First-principles data

ErCuS<sub>2</sub> [Pnma]
functional: r2SCAN
elastic stiffness C11: 118 GPa
elastic stiffness C12: 49.0 GPa
elastic stiffness C13: 63.6 GPa
elastic stiffness C22: 141 GPa
elastic stiffness C23: 51.2 GPa
elastic stiffness C33: 142 GPa

AgInS2 [R3m]
functional: r2SCAN
pressure derivative of the band gap: 49.8 meV/GPa
calculated band-gap deformation potential dE_g/d ln V: -3.45 eV
calculated derivative of the smallest direct gap with respect to ln V: -3.85 eV
bulk modulus: 69.2 GPa
lab value: AgInS2 (chalcopyrite, I-42d): bulk modulus = 54.1 GPa

LaAg [Cmcm]
functional: r2SCAN
mean combined spin moment of each La atom and the polarization it induces: 0.17 μ_B

KSbIF<sub>3</sub> [P-1]
functional: r2SCAN
occupation n_3p per K atom: 6.0
occupied K 3p band center relative to the valence band maximum: -12.28 eV
occupation n_5s per Sb atom: 1.7
occupied Sb 5s band center relative to the valence band maximum: -6.77 eV
occupation n_5p per Sb atom: 1.4
occupied Sb 5p band center relative to the valence band maximum: -4.48 eV

Li<sub>3</sub>SmTb<sub>2</sub>Te<sub>6</sub> [C2/m]
functional: r2SCAN+rVV10
out-of-plane hole effective mass (⊥ ab): 0.26 m0
hole effective mass along the b axis: 1.3 m0
hole effective mass along [100]: 1.3 m0

Nb<sub>3</sub>VIr<sub>4</sub> [P2/m]
functional: r2SCAN
bulk modulus: 271 GPa

zirconium monosilicide (ZrSi) [Pnma]
functional: r2SCAN
Zr-4d N(E<sub>F</sub>) per eV per Zr atom: 0.43
Si-3p N(E<sub>F</sub>) per eV per Si atom: 0.084

La<sub>3</sub>Rh<sub>7</sub>Zn<sub>2</sub> [R-3m]
functional: r2SCAN
average Bader charge of La: 1.45 e
average Bader charge of Rh: -0.67 e
average Bader charge of Zn: 0.19 e

Ba<sub>2</sub>Pd<sub>8</sub>As [Amm2]
functional: r2SCAN
cell volume per atom: 20 Å³/atom

YTi2Pd9 [P4/mmm]
functional: r2SCAN
nearest-neighbour bond length d(Ti–Pd): 2.70 Å
nearest-neighbour spacing d(Pd–Pd): 2.73 Å
nearest-neighbour bond length d(Y–Pd): 2.80 Å

CuMnHfS4 [Imma]
functional: r2SCAN
d ln μ/d ln V of the magnetic moment μ: 0.47
bulk modulus: 80.9 GPa

CaY<sub>2</sub>In<sub>9</sub> [P4/mmm]
functional: r2SCAN
bulk modulus: 54 GPa

kilchoanite (tricalcium disilicate)
functional: r2SCAN
average Bader volume per Ca atom: 12.2 Å³
average Bader volume per Si atom: 2.9 Å³
average Bader volume per O atom: 16.8 Å³

FeCo<sub>6</sub>Rh [Amm2]
functional: r2SCAN
magnetic moment at the Fe site: 3.03 μ_B
magnetic moment at the Rh site: 0.83 μ_B

MgTaNbO<sub>6</sub> [P2<sub>1</sub>2<sub>1</sub>2]
functional: HSE06
calculated smallest direct band-gap energy E<sub>g</sub>,dir: 5.34 eV
calculated electronic band gap E<sub>g</sub> with SOC included: 5.33 eV
calculated direct gap E<sub>g</sub>,dir with spin-orbit coupling included: 5.33 eV

Au<sub>3</sub>Sn<sub>4</sub>As [Cmmm], 119Sn Mössbauer spectroscopy
functional: r2SCAN
average Mössbauer isomer shift (IS) referenced to CaSnO<sub>3</sub> or SnO<sub>2</sub>: 2.43 mm/s